First-principles data

Crystal  Space group  Case  Method  Remark  Result
MgSnSb2  I-42d  Sn on Sb's site  DD-RSH-CAM  -  acceptor ionization energy (0/-) 0.43 eV; (0/-) thermodynamic transition level below the conduction band edge 0.69 eV
α-MoTe2  -  Te on the Mo site (Te_Mo)  r2SCAN+rVV10 with HSE06 band edges  -  acceptor ionization energy (0/-) 0.63 eV; (0/-) thermodynamic transition level below the conduction band edge 0.55 eV; (-/2-) thermodynamic transition level above the valence band edge 1.18 eV; (-/2-) thermodynamic transition level below the conduction band edge 0.01 eV
In4CdAs4S  #160  As vacancy defect (Vac_As), 3a site at (0, 0, 0.95)  DFT-HSE06  -  (+/0) thermodynamic transition level above the valence band edge 0.47 eV; donor ionization energy (+/0) 0.00 eV
Cs3YP2O8  #4  Y-site vanadium, 2a site at (0.16, 0.15, 0.66)  r2SCAN with HSE06 band edges  -  (2+/+) thermodynamic transition level above the valence band edge 1.51 eV; (2+/+) thermodynamic transition level below the conduction band edge 4.74 eV; (+/0) thermodynamic transition level above the valence band edge 2.62 eV; donor ionization energy (+/0) 3.64 eV; acceptor ionization energy (0/-) 4.25 eV; (0/-) thermodynamic transition level below the conduction band edge 2.01 eV
NbLaCa2O6  #7  Nb-site Cr (Cr_Nb)  r2SCAN with HSE06 band edges  -  acceptor ionization energy (0/-) 2.00 eV; (0/-) thermodynamic transition level below the conduction band edge 3.10 eV; (-/2-) thermodynamic transition level above the valence band edge 2.82 eV; (-/2-) thermodynamic transition level below the conduction band edge 2.28 eV
NbGaBa2O6  #225  Nb-site W (W_Nb)  DFT-HSE06  -  (+/0) thermodynamic transition level above the valence band edge 3.67 eV; donor ionization energy (+/0) 1.14 eV; acceptor ionization energy (0/-) 4.16 eV; (0/-) thermodynamic transition level below the conduction band edge 0.65 eV
cristobalite-type BAsO4  #82  O vacancy defect (Vac_O)  r2SCAN with HSE06 band edges  further charges may be stable  (2+/+) thermodynamic transition level above the valence band edge 1.77 eV
TiCu2Se3  #12  Cu-site Mg (Mg_Cu), Wyckoff 4i, at 0.04 0 0.16 in direct coordinates  DFT-HSE06  further charges may be stable  (+/0) thermodynamic transition level above the valence band edge 0.51 eV; donor ionization energy (+/0) 0.33 eV
β-AlAgO2  -  Al vacancy defect (Vac_Al)  DFT-HSE06  -  (+/0) thermodynamic transition level above the valence band edge 0.66 eV; donor ionization energy (+/0) 1.73 eV
cubic antiperovskite SnCa3O  -  H at an interstitial site (H_i)  DFT-HSE06  further charges may be stable  (+/-) thermodynamic transition level above the valence band edge 0.30 eV; (+/-) thermodynamic transition level below the conduction band edge 0.07 eV
Sr2InTaO6  C2/m  Ta vacancy  DFT-HSE06  -  (3+/2+) thermodynamic transition level above the valence band edge 1.29 eV; (3+/2+) thermodynamic transition level below the conduction band edge 4.43 eV; (2+/+) thermodynamic transition level above the valence band edge 1.45 eV; (2+/+) thermodynamic transition level below the conduction band edge 4.28 eV
gamma-Ge3N4  -  N-site P (P_N)  r2SCAN with HSE06 band edges  further charges may be stable  (4+/0) thermodynamic transition level above the valence band edge 1.22 eV; (4+/0) thermodynamic transition level below the conduction band edge 2.22 eV
SnGaBaH  #156  Sn-site N (N_Sn)  DFT-HSE06  further charges may be stable  (+/-) thermodynamic transition level above the valence band edge 0.53 eV; (+/-) thermodynamic transition level below the conduction band edge 0.29 eV
As2TeSe2  #12  As-site Sn (Sn_As), Wyckoff 4i, at 0.12 0 0.43 in direct coordinates  DFT-HSE06  further charges may be stable  (+/-) thermodynamic transition level above the valence band edge 0.31 eV; (+/-) thermodynamic transition level below the conduction band edge 0.68 eV
BiLaBa2O6  #12  Bi-site Mn (Mn_Bi)  r2SCAN with HSE06 band edges  further charges may be stable  (2+/+) thermodynamic transition level above the valence band edge 0.86 eV; (2+/+) thermodynamic transition level below the conduction band edge 2.64 eV; (+/0) thermodynamic transition level above the valence band edge 1.11 eV; donor ionization energy (+/0) 2.39 eV
In2AuCuS4  #42  Cu on the In site (Cu_In)  DFT-HSE06  further charges may be stable  (-/2-) thermodynamic transition level above the valence band edge 0.93 eV; (-/2-) thermodynamic transition level below the conduction band edge 0.82 eV